Calculated properties

Pd2AsSe(001) slab in P2_1/c, No. 14, 14.2 Å film | r²SCAN+rVV10 (remark: doubtful: it includes the strain energy of another functional's geometry) | surface energy 1.07 J m-2
Ru2B3 in P63/mmc, Cr substituting for Ru, 1 in 16 | r²SCAN+rVV10 | substitution energy 0.38 eV
In2Ga2BAs5 in I-4m2, (100) surface, 4.0 Å film | HSE06 | theoretical bandgap 1.25 eV
2H delafossite CuYO2(11-20) slab, 5.3 Å film | PBEsol | surface energy 1.12 J m-2
Pd12SnBiAs2 in P2/m | PBEsol | formation energy -0.29 eV per atom
NiPtCo4 in Pmm2, No. 25 | PBEsol | lattice parameter a 2.554 angstrom | length of lattice vector b 3.484 angstrom | cell length c 7.624 angstrom
AlFe4W in F-43m, No. 216 | SCAN | density of states within about 0.4 eV of the Fermi energy 0.656 states/eV per atom | spin polarization around the Fermi energy 8.72 % | maximum spin magnetic moment on a single atom 2.190 μ_B
CuCoTi2(110) slab in P4mm, No. 99, 4.3 Å film | r2SCAN | magnetic moment 0.01 Bohr magnetons per atom
L12 Pt3Ti, Ge_Pt, 1 in 24 | r2SCAN | density of states within about 0.4 eV of the Fermi energy 0.876 states/eV per atom
Pt8Ru(110) slab in I4/mmm, No. 139, 5.9 Å film | r2SCAN | ⟨d_NN⟩ 2.700 angstrom | vertical distance between the film's topmost and bottommost nuclei 3.796 angstrom | shortest interatomic distance d_min 2.692 angstrom
KPO2H2 in C2/c, No. 15, Vac_O^{0}, 24-atom cell | PBEsol | theoretical widest DOS gap near the Fermi level E_F 3.511 eV | theoretical highest occupied to lowest unoccupied eigenvalue gap 3.511 eV
In4Ni2MgCa in Amm2, No. 38 | r2SCAN | density of states within about 0.2 eV of the Fermi energy 0.397 states/eV per atom
Li6S2Se in C2/m, No. 12, O_S, 1 in 8 | PBEsol | lattice parameter a 5.665 angstrom | length of lattice vector b 5.666 angstrom | cell length c 8.985 angstrom | avg. dopant–NN distance (8 neighbors) 2.237 angstrom | volume change per atom -4.108 %
AlZn3Pd4Sr2 in P-4m2, No. 115 | r2SCAN | lattice parameter a 4.329 angstrom | cell length c 10.50 angstrom
Cd2HgZn3Se6 in P3m1, neutral H interstitial, 36-atom cell | EV93 (remark: doubtful: the moment doesn't fit the electron count, so bands are partly filled on this k-mesh) | M_tot per cell 0.805 μ_B | maximum spin magnetic moment on a single atom 0.125 μ_B
Ti5Te4 in I4/m, Mn substituting for Ti (12-fold site), 10% Mn | PBEsol+SOC | density of states within about 0.4 eV of the Fermi energy 0.811 states/eV per atom | maximum spin magnetic moment on a single atom 2.547 μ_B | largest orbital moment magnitude on any atom 0.020 μ_B
Al7P5As2 in Cm, No. 8, In_Al (site 6 of 7), 1 in 21 | r2SCAN | substitution energy 0.77 eV
AlY3N(110) slab in Cmcm, No. 63, 6.8 Å film | r²SCAN+SOC | density of states within about 0.4 eV of the Fermi energy 0.713 states/eV per atom
TiGeO4 in C2/m, No. 12 | HISS | theoretical minimum direct band gap 5.722 eV
Pt3SnS8 in P-3m1, No. 164 | TASK | effective mass of electrons 0.50 m0
platinum digermanide (PtGe2) in Pnnm, No. 58, (110) face, 16.9 Å film | r²SCAN+SOC | theoretical bandgap 0.00 eV; vs measured: bulk PtGe2 (Pnnm): band gap = 0 eV (metallic, no gap)
rock-salt gallium telluride(001) slab in Fm-3m, No. 225, 17.4 Å film | LDA | density of states within about 0.2 eV of the Fermi energy 0.396 states/eV per atom
Cu2Ag5 in R-3m, No. 166 | r2SCAN | density of states within about 0.4 eV of the Fermi energy 0.261 states/eV per atom
AgSO4 in I-4, Se substituting for O, 1 in 16 | r2SCAN | density of states within about 0.4 eV of the Fermi energy 0.312 states/eV per atom
Bi2ZnF12 in P-1, No. 2, 2D sheet, 2 layers | HSE06+D3(BJ) | ionisation energy 12.18 eV
ordered Hf0.4Zr0.2Ti0.4S2 in C2/m, No. 12, 2D sheet, 2 layers | rev-vdW-DF2 | orientationally averaged effective hole mass (harmonic average) 0.218 m0
Cd4Sr6GeP7 in Cm, No. 8, far pair | PET-OMat-S (machine-learned potential) | E_int of the pair (< 0 for attraction) 0.366 eV
ordered Hf1.5Ti0.5CN in P4/mmm, No. 123 | HSE06 | density of states within about 0.4 eV of the Fermi energy 0.223 states/eV per atom
ordered In1.5Ga0.5S2Te in Cm, No. 8, As_S (site 4 of 4), 1 in 12 | PET-OMAD-S (machine-learned potential) | substitution energy 1.64 eV
ordered In0.25Al0.75As in P3m1, No. 156, Al_In^{0}, 32-atom cell | DD-r²SCANH | theoretical widest DOS gap near the Fermi level E_F 2.142 eV | theoretical highest occupied to lowest unoccupied eigenvalue gap 2.142 eV
Co2NiAl4 in R3m, (11-20) surface, 4.1 Å film | AM05 | theoretical bandgap 0.00 eV
Ta2TiK3O9 in P-3m1, No. 164, Vac_Ta^{0}, 30-atom cell, from the pure elements | PBEsol (remark: doubtful: the cell, or its vacuum, may be too small for this result) | formation energy 17.65 eV